{"compound": "SnGe₄Si", "space_group": "P3m1", "method": "MACE-MPA-0 (machine-learned potential)", "elastic stiffness c44 [GPa]": 26.66, "ν_H": 0.297, "hardness (Vickers, empirical estimate) [GPa]": 4.583, "longitudinal sound velocity v_l (polycrystalline) [km/s]": 4.625, "polycrystalline shear wave velocity [km/s]": 2.486, "Debye temperature from elastic constants [K]": 284.0}